## gas-phase protolysis Ni(CH2CHCH2)Cp + H2O2 → Ni(OOH)Cp + CH3CHCH2
PW6B95-D3(BJ)//ωB97X-D3(BJ) results
remark: the same calculation in ωB97M-V missed its lab check on activation energies
enthalpy barrier at 298 K with respect to the free reactants on the triplet potential energy surface: 62.6 kJ mol⁻¹

## Al(N(CH3)2)3 + Si2H6 → Al(N(CH3)2)2(SiH3) + SiH3N(CH3)2 (silylation, gas phase)
r2SCAN-D4//ωB97X-D3(BJ) results
remark: not checked against measurements
singlet TS enthalpy relative to isolated reactants (T = 298 K): 42.9 kJ mol⁻¹

## addition reaction MoO2Cl2 + HF → MoO(OH)Cl2F in the gas phase
PW6B95-D3(BJ)//ωB97X-D3(BJ) results
remark: not checked against measurements
singlet TS enthalpy relative to isolated reactants (T = 298 K): 56.5 kJ mol⁻¹

## gas-phase protolysis Ir(CH2CHCHCH2)Cp + HCl → Ir(CH2CHCHCH2)Cl + CpH
PW6B95-D3(BJ)//ωB97X-D3(BJ) results
remark: the same calculation in ωB97M-V missed its lab check on activation energies
singlet TS enthalpy relative to isolated reactants (T = 298 K): 116.1 kJ mol⁻¹

## homogeneous gas reaction in which BBr(CH3)2 and Al(CH3)3 swap ligands to yield B(CH3)3 and Al(CH3)2Br
PBE0-D3(BJ)//ωB97X-D3(BJ) results
remark: not checked against measurements
singlet TS enthalpy relative to isolated reactants (T = 298 K): -27.3 kJ mol⁻¹

## reaction of TaBr3F2 with HF to form TaBr2F3 and HBr in the gas phase
PW6B95-D3(BJ)//ωB97X-D3(BJ) results
remark: the same calculation in ωB97M-V missed its lab check on activation energies
singlet TS enthalpy relative to isolated reactants (T = 298 K): -3.2 kJ mol⁻¹

## gas-phase protolytic ligand exchange between In(CH3)3 and CH3CH(CH3)OH forming In(CH3CH(CH3)O)(CH3)2 and CH4
CCSD(T)//ωB97X-D3(BJ) results
remark: the same calculation in ωB97M-V missed its lab check on activation energies; its basis overbinds saddles with such heavy atoms, so the barrier is probably too low
singlet TS enthalpy relative to isolated reactants (T = 298 K): 22.3 kJ mol⁻¹

## reaction of NbCl4I with HI to form NbCl3I2 and HCl in the gas phase
PW6B95-D3(BJ)//ωB97X-D3(BJ) results
remark: the same calculation in ωB97M-V missed its lab check on activation energies
singlet TS enthalpy relative to isolated reactants (T = 298 K): 18.9 kJ mol⁻¹

## the gas-phase abstraction InCl3 + GeH3 → InCl2 + GeH3Cl
r2SCAN-D4//ωB97X-D3(BJ) results
remark: the same calculation in ωB97M-V missed its lab check on activation energies
doublet TS enthalpy relative to isolated reactants (T = 298 K): -20.3 kJ mol⁻¹

## homogeneous gas reaction in which In(CH3)3 and BBr3 swap ligands to yield In(CH3)2Br and BBr2CH3
PBE0-D3(BJ)//ωB97X-D3(BJ) results
remark: not checked against measurements
singlet TS enthalpy relative to isolated reactants (T = 298 K): 10.9 kJ mol⁻¹

## the gas-phase protolysis SiH2ClN(CH3)2 + HCl → SiHCl2N(CH3)2 + H2
r2SCAN-D4//ωB97X-D3(BJ) results
remark: the same calculation in ωB97M-V missed its lab check on activation energies
singlet TS enthalpy relative to isolated reactants (T = 298 K): 106.0 kJ mol⁻¹

## gas-phase protolysis Mo((CH3)3CN)2(N(CH3)2)2 + N2H4 → Mo((CH3)3CN)2(N(CH3)2)(NH2NH) + HN(CH3)2
PW6B95-D3(BJ)//ωB97X-D3(BJ) results
remark: the same calculation in ωB97M-V missed its lab check on activation energies
singlet TS enthalpy relative to isolated reactants (T = 298 K): 41.5 kJ mol⁻¹